First-principles data

Y2GaSb in Cmcm
functional: r2SCAN+rVV10
states at the Fermi level: 0.30 per eV per atom